DFT results

Task: estimate the TASK result for missing O atom near the interface of an Al2SiO5 film on GaN(0001) (3.0 Å into amorphous Al2SiO5 from interface 1 (Ga face, (0001), of GaN against Al2SiO5), site bonded to 1 Al + 1 Si) (remark: one site in one model; a metastable level in HSE06; the same calculation in HSE06 missed its lab check).
Answer: energy of the +1/0 transition level relative to the valence-band edge of GaN 1.22 eV